Simulation summary

formula; functional; average DOS within approximately ±0.2 eV of the Fermi level [states/eV per atom]
beta-W-type Nb3In; DFT-PBE; 1.550